{"formula": "LaNi2GeSb", "sg": "P4/nmm", "case": "(110) face, 8.6 Å film", "xc": "DFT-HSE06", "WF [eV]": 4.1}
{"formula": "Pt2Cu13", "sg": "P-1", "case": "(010) surface, 10.7 Å film", "xc": "DFT-r2SCAN", "WF [eV]": 4.6}
{"formula": "Zr3IrGa5", "sg": "P-62m", "case": "(10-10) surface, 17.2 Å film", "xc": "DFT-HSE06", "WF [eV]": 3.6}
{"formula": "MgInSnBi", "sg": "P4mm", "case": "(110) surface, 7.3 Å film", "xc": "DFT-PBEsol", "WF [eV]": 4.1}
{"formula": "Ba3Ga2", "sg": "C2/c", "case": "(110) face, 12.3 Å film", "xc": "DFT-HSE06", "WF [eV]": 2.2}
{"formula": "YHfIr2", "sg": "P4/mmm", "case": "(110) surface, 6.8 Å film", "xc": "DFT (LDA)", "WF [eV]": 4.2}
{"formula": "VMn3Te8", "case": "2D sheet", "xc": "DFT-PBEsol", "WF [eV]": 4.6}
{"formula": "Ir5CoAl4", "case": "(110) film, about 8 Å thick, with Ni for the outermost Co", "xc": "DFT-PBEsol", "WF [eV]": 5.1}
{"formula": "HfIn2", "sg": "I4_1/amd", "case": "(001) face, 13.4 Å film", "xc": "r²SCAN+SOC", "WF [eV]": 3.9}
{"formula": "MgRhSi2", "sg": "Cmcm", "case": "(010) face, 13.4 Å film", "xc": "v2-sregTM", "WF [eV]": 3.8}
{"formula": "BaSrPt2Ga2", "sg": "P-3m1", "case": "(11-20) face, 4.4 Å film", "xc": "r²SCAN+SOC", "WF [eV]": 2.7}
{"formula": "YAlSi", "sg": "I4_1md", "case": "(110) face, 7.2 Å film", "xc": "DFT-HSE06", "WF [eV]": 3.9}